Computed values

With r2SCAN+rVV10 with HSE06 band edges, we obtain for BaSiN$_{2}$ (010) grown on molybdenum trioxide (100) a barrier height for holes going from the film to the substrate of 2.40 eV and a barrier height for electrons going from the substrate to the film of 3.34 eV.